We ran DD-PBE0 on HSE06 geometries on the Sr$_\text{Hf}$-W$_\text{Hf}$ associate in baddeleyite-type HfO$_{2}$ (q = +1, S = 1/2, approximately C1 symmetry) (remark: this charge is never the stable one) and found that its combined contribution of all hafnium atoms to the net spin magnetisation is -0.03 electrons, its combined contribution of all oxygen atoms to the net spin magnetisation is 1.01 electrons, its combined contribution of all strontium atoms to the net spin magnetisation is 0.02 electrons and its combined contribution of all tungsten atoms to the net spin magnetisation is 0.00 electrons.

We ran PBEsol on HSE06 geometries on the Sr$_\text{Hf}$-Va$_\text{O}$ associate in ordered Hf$_{0.5}$Zr$_{0.5}$O$_{2}$ (space group Pc, monoclinic) (spin-1/2 center of approximate C1 symmetry in the +1 charge state, on the O site bonded to 2 Hf and 1 Zr (mean bond length 2.11 Å), polar o-phase, Hf and Zr ordered on alternate (001) planes) (remark: this charge is never the stable one) and found that its combined contribution of all hafnium atoms to the net spin magnetisation is -0.01 electrons, its combined contribution of all oxygen atoms to the net spin magnetisation is 1.01 electrons, its combined contribution of all strontium atoms to the net spin magnetisation is 0.01 electrons and its combined contribution of all zirconium atoms to the net spin magnetisation is -0.02 electrons.